[DFT-HSE06] HfO2 in Pca21, Al on Hf's site next to Ti on Hf's site, in its lowest form at each charge (remark: the pair may not be bound; not checked against measurements): E(-3/-2) - E_VBM = 5.31 eV, d(E_T − E_V)/dp, -2/-3 level = 23 meV/GPa, pressure coefficient of the depth of the (-2/-3) charge transition level below the conduction band edge = -14 meV/GPa
[G0W0 from r²SCAN + r²SCAN relaxation energies] luzonite Ga3AlAs4 in P-43m, Re on Al's site, an ordered alloy (remark: spin-orbit coupling matters here, and is left out; less sure for a partly filled d or f shell; a charge may not be stable; not converged with the cell's size; not checked against measurements): acceptor ionization energy (-1/0) = 1.76 eV